{"formula": "Ga3BP4", "sg": "#121", "case": "at 3 GPa", "xc": "GLLB-SC", "conduction-band effective mass [m₀]": 0.32}
{"formula": "ordered GaSe0.75S0.25", "sg": "#186", "case": "-1.2% uniaxial strain along [1-100]", "xc": "r²SCAN", "calculated direct gap E_g,dir [eV]": 1.669}